Simulation summary

* GaLuK₂O₄ (space group P2/m, #10): DFT (PBEsol) (remark: doubtful) m_h* (harmonic average over directions) 1.458 mₑ
* Tl2H2IBr3 (space group Fmm2): DFT (PBEsol) m_h* (harmonic average over directions) 0.468 mₑ, shear modulus (VRH average) 6.49 GPa, E_Hill 17.18 GPa, maximum phonon frequency at Γ (simulation cell) 1121 cm⁻¹, alloy formation enthalpy from the I4/mcm parent compounds TlHBr₂ and TlHI₂ 4.395 meV/atom, Hill-averaged Poisson ratio 0.323
* IrSiSe (space group P21/c): r2SCAN meta-GGA (remark: doubtful: two programs disagree under PBEsol) m_h* (harmonic average over directions) 0.344 mₑ
* MoWO₆ (space group R3m, #160): mBEEF (remark: doubtful) m_h* (harmonic average over directions) 1.751 mₑ
* PtTeF₂ (space group P2₁/m, #11): rVV10 m_h* (harmonic average over directions) 0.903 mₑ, shear modulus (VRH average) 21.53 GPa, E_Hill 57.19 GPa, Hill-averaged Poisson ratio 0.328
* AuRb₂I (space group Fm-3m, #225): r2SCAN meta-GGA m_h* (harmonic average over directions) 0.803 mₑ
* InLi₂RbBr₆ (space group R-3, #148): DFT (PBEsol) m_h* (harmonic average over directions) 1.202 mₑ, shear modulus (VRH average) 7.00 GPa, E_Hill 17.86 GPa, C11 30.59 GPa, C12 9.86 GPa, C13 5.77 GPa
* Mg3ZnGe4O12 (space group C2): r2SCAN meta-GGA m_h* (harmonic average over directions) 1.981 mₑ, maximum phonon frequency at Γ (simulation cell) 853.3 cm⁻¹, alloy formation enthalpy from the C2/c parent compounds MgGeO₃ and ZnGeO₃ 0.988 meV/atom
* AuNa₃O (space group Pm-3m, #221): DFT (PBEsol) m_h* (harmonic average over directions) 0.611 mₑ, shear modulus (VRH average) 21.91 GPa, E_Hill 54.34 GPa, C11 70.00 GPa, C12 17.30 GPa
* NaScSSe (space group R3m, #160): r²SCAN-L (remark: doubtful) m_h* (harmonic average over directions) 0.507 mₑ
* Zn₃CdSi₂O₈ (space group R-3m, #166): AM05 m_h* (harmonic average over directions) 1.111 mₑ
* SnBaK₄Se₂Te₂ (space group Pm, #6): r²SCAN+rVV10+SOC (remark: doubtful) m_h* (harmonic average over directions) 3.275 mₑ
* NaMg2InSe4 (space group I-42m): r2SCAN meta-GGA m_h* (harmonic average over directions) 0.647 mₑ
* La₄SeS₃At₄ (space group Cm, #8): r²SCAN+D3(BJ) m_h* (harmonic average over directions) 0.739 mₑ, maximum phonon frequency at Γ (simulation cell) 270.8 cm⁻¹, alloy formation enthalpy from the R-3m parent compounds LaSAt and LaSeAt 5.002 meV/atom
* Ga₃CuP₂Te₂ (space group P-4m2, #115): SG4 (remark: doubtful: the gap is so narrow that the bands may be inverted) m_h* (harmonic average over directions) 0.150 mₑ
* Sn₂BaF₆ (space group Immm, #71): r2SCAN meta-GGA (remark: doubtful) m_h* (harmonic average over directions) 1.877 mₑ
* RbAsSe₃ (space group Immm, #71): HLE16 (remark: doubtful) m_h* (harmonic average over directions) 1.337 mₑ
* Rb2K2BeAsP (space group R3m): DFT-LDA m_h* (harmonic average over directions) 1.493 mₑ, maximum phonon frequency at Γ (simulation cell) 843.8 cm⁻¹, alloy formation enthalpy from the R-3m parent compounds Rb₂K₂BeAs₂ and Rb₂K₂BeP₂ 0.475 meV/atom
* YLiSSe (space group R3m, #160): MS1 m_h* (harmonic average over directions) 0.898 mₑ
* Be₄CsAs₃ (space group P4/mmm, #123): r2SCAN meta-GGA m_h* (harmonic average over directions) 0.281 mₑ, shear modulus (VRH average) 37.21 GPa, E_Hill 89.32 GPa, C11 135.8 GPa, C12 7.41 GPa
* Sr₂CoI₆ (space group C2/m, #12): r2SCAN meta-GGA m_h* (harmonic average over directions) 1.497 mₑ, highest spin magnetic moment among all atomic sites 2.556 μB
* Ga₆InP₇ (space group R3m, #160): PBEsol+D3 m_h* (harmonic average over directions) 0.303 mₑ
* AlGa₃PSb₃ (space group Cm, #8): mBEEF m_h* (harmonic average over directions) 0.112 mₑ
* MgFrI₃ (space group P6₃/mmc, #194): r2SCAN meta-GGA m_h* (harmonic average over directions) 1.051 mₑ